Simulation summary

Within DFT-LDA, a (112̄0)-oriented surface of Ga₂AlBAs₄ (R3m, #160) (5.8 Å film) (remark: doubtful: it includes the strain energy of another functional's geometry) is found to have a surface energy per unit area of 0.71 J/m^2.